{"compound": "orthorhombic Sc2CoAs", "space_group": "Amm2", "system": "+1.2% equibiaxial strain in (010)", "method": "PBEsol+DMFT", "largest local d moment surviving at long times in the paramagnet [Bohr magnetons]": 0.255, "maximum equal-time d-shell moment [Bohr magnetons]": 1.449, "mass enhancement m*/m": 1.386}